First-principles data

naquite (iron monosilicide), (001)-oriented surface, 4.4 Å film by DFT (PBEsol) -> magnetic moment 0.76 μB per atom
Ni6Co (#12) by DFT (r2SCAN) -> magnetic moment 0.86 μB per atom
CoGe2 (P-3m1), (10-10) surface, 5.3 Å film by DFT (PBE) (remark: doubtful) -> magnetic moment 0.23 μB per atom
L12 Ni3Fe (Pm-3m), (111) surface, 4.1 Å film by WC -> magnetic moment 1.18 μB per atom
titanium monoselenide, (001) slab, about 9 Å thick, with B for the outermost Se by DFT (PBE) -> magnetic moment 0.09 μB per atom
B2 FeCo (#221) by DFT-LDA -> magnetic moment 2.20 μB per atom; vs expt.: saturation moment per atom = 2.35 μB (CuZn type, 0 K, ordered state)
(11-20)-oriented manganese bismuth surface (#194), 6.3 Å film by DFT (PBEsol) -> magnetic moment 1.81 μB per atom
Cr3Ag3Se2STe3 (#8) by rSCAN -> magnetic moment 0.75 μB per atom
(110)-oriented AlNiCoRu surface (#216), 6.1 Å film by DFT (PBEsol) (remark: doubtful) -> magnetic moment 0.53 μB per atom
(110)-oriented Au4V surface (#87), 4.6 Å film by rSCAN -> magnetic moment 0.53 μB per atom
AgCrTe2 (R3m), (11-20) surface, 4.1 Å film by DFT-LDA -> magnetic moment 0.75 μB per atom
FeNi, (110) slab, about 10 Å thick by DFT (PBEsol) -> magnetic moment 1.68 μB per atom